At the DFT-r2SCAN level, BiSbF6 in Pmn2_1 shows a net magnetization of 0.00 Bohr magnetons per atom.
According to anisotropic Eliashberg theory in r2SCAN, PbZr6Te in Pm-3 has a superconducting transition temperature from anisotropic Eliashberg theory with the r2SCAN functional of 14.0 K.